| formula | system | method | remark | result |
|---|---|---|---|---|
| orthorhombic Pbcn (No. 60) HfO2 with Sr on 3.12% of the cation sublattice, compensating vacancies on 1.56% of the O sublattice and uncompensated vacancies on another 3.12% of the O sublattice | unstressed, disorder represented by a single Hf31SrO61 quasirandom cell | r2SCAN+rVV10 | an electronic state is unsure | effective coordination number of strontium 5.9; d_mean(Sr), bond length 2.459 Å; effective coordination number of hafnium 5.6; d_mean(Hf), bond length 2.077 Å; effective coordination number of oxygen 2.9; d_mean(O), bond length 2.079 Å |
| Mg-doped rock-salt SrO (4 Mg replacing Sr in 16 formula units) | P1, one SQS, σ_ij = 0 | r2SCAN+rVV10 | not checked against measurements | Sr effective coordination number 5.7; Δr_max(Sr) from the ideal site 0.37 Å; Δr_max(O) from the ideal site 0.58 Å |